Computed values

crystal; space group; case; method; remark; result
CoSi₂ (cobalt disilicide); No. 225; fluorite phase, (001)[110] shear deformation with the remaining strain components free to relax; DFT-PBEsol; past the first instability in r2SCAN; "shear stress (true) at 31.5% applied shear strain 24.5 GPa; shear stress (true) at 35% applied shear strain 25.2 GPa; shear stress (true) at 38.5% applied shear strain 24.7 GPa"
the reaction Mo(cyclo[CCHCHCHCH])(Cp)* → Mo(Cp)* + cyclo[CCHCHCHCH]* on Si-terminated tetragonal MoSi2(112); -; -; r2SCAN+rVV10//rev-vdW-DF2; this method puts whole depositions too far uphill; reaction energy with each species adsorbed separately -1.10 eV